DFT results

Crystal; System; Method; Remark; A_iso(⁸⁹Y) [MHz]; Axial component b of the ⁸⁹Y hyperfine tensor (where A∥ = a + 2b) [MHz]
cubic yttria; vacancy on the Y sublattice (V_Y), charge -2, spin 1/2, on the Y site with 6 O at a mean 2.28 Å, about C1 symmetry, nucleus: Y with 6 O at 2.20 to 2.37 Å, 2.29 Å from the atom with the most spin; HSE06; "this charge is never the stable one; the isotropic part lacks core polarization"; 7.58; -0.16